At the SevenNet-l3i5+D3(BJ) (machine-learned potential) level, trigonal W4S7Se (P3m1, No. 156) ([1-100]–[0001] shear strain: +1.8%) shows an energy relative to the unstrained cell of 0.178 meV/atom and a shear stress of 0.173 GPa.
According to r²SCAN+rVV10, GaBAsP (R3m) (+0.75% uniaxial strain along [1-100]) has an energy relative to the unstrained cell of 0.547 meV/atom and a uniaxial stress, positive in tension of 1.425 GPa.
At the LAK level, γ-SnF2 (P41212) (+2% biaxial strain in the (001) plane) shows an energy relative to the unstrained cell of 1.298 meV/atom and a mean in-plane stress, positive in tension of 0.890 GPa.
According to MEAM (force field), CuCo3 (P-6m2) (+1.12% shear strain between [1-100] and [0001]) has an energy relative to the unstrained cell of 0.296 meV/atom and a shear stress of 0.749 GPa.
According to DFT-PBEsol, hexagonal W6BaO18 (P6mm, No. 183) ((0001) plane strained biaxially by +3%) (remark: doubtful) has an energy relative to the unstrained cell of 33.62 meV/atom.
At the EAM (force field) level, cubic Co4WTi (F-43m, No. 216) ([110] axis strained uniaxially by -3%) shows an energy relative to the unstrained cell of 8.261 meV/atom and a uniaxial stress, positive in tension of -6.956 GPa.
According to PET-OMAD-S (machine-learned potential), tetragonal NbVCN (P4/mmm, No. 123) ((001) plane strained biaxially by -2.4%) has an energy relative to the unstrained cell of 27.62 meV/atom and a mean in-plane stress, positive in tension of -20.53 GPa.
At the MACE-MPA-0 (machine-learned potential) level, Na2CO3 (C2/m) (+2.4% biaxial strain in the (001) plane, other dimensions held) shows an energy relative to the unstrained cell of 5.688 meV/atom and a mean in-plane stress, positive in tension of 2.926 GPa.
At the vdW-DF2 level, a sheet of CdCl2 (-1% biaxial strain in its plane) shows an energy relative to the unstrained cell of 1.110 meV/atom and a mean in-plane stress, positive in tension of -0.405 N/m.
According to PET-OMat-S+D3(BJ) (machine-learned potential), tetragonal TaScSr2O6 (P4/mmm, No. 123) ([110]–[001] shear strain: +5.4%) has an energy relative to the unstrained cell of 8.531 meV/atom and a shear stress of 3.816 GPa.
According to DFT-PBE, orthorhombic Ni3PtSi4 (Pmc2_1, No. 26) ((001) plane strained biaxially by +1.5%) (remark: doubtful) has an energy relative to the unstrained cell of 3.838 meV/atom.
At the DFT (LDA) level, wurtzite CdSe ((0001) plane strained biaxially by +1.6%) shows an energy relative to the unstrained cell of 3.652 meV/atom and a mean in-plane stress, positive in tension of 1.428 GPa.
According to MACE-MPA-0 (machine-learned potential), orthorhombic SnHfO4 (Cmmm, No. 65) (+2% strain along [010], no Poisson relaxation) has an energy relative to the unstrained cell of 5.936 meV/atom and a uniaxial stress, positive in tension of 7.332 GPa.
At the GFN1-xTB (tight binding) level, orthorhombic Al3Ga3P5As (Pmm2, No. 25) ([100] axis strained uniaxially by +0.5%) shows an energy relative to the unstrained cell of 0.144 meV/atom and a uniaxial stress, positive in tension of 0.443 GPa.
At the DFT-PBEsol level, HgZnSe2 (P3m1) (-0.8% biaxial strain in the (10-10) plane) shows an energy relative to the unstrained cell of 0.926 meV/atom and a mean in-plane stress, positive in tension of -0.677 GPa.
According to r²SCAN+D3(BJ), trigonal GeSnS3Se (P3m1, No. 156) ((0001) plane strained biaxially by -1.5%) has an energy relative to the unstrained cell of 5.666 meV/atom and a mean in-plane stress, positive in tension of -2.675 GPa.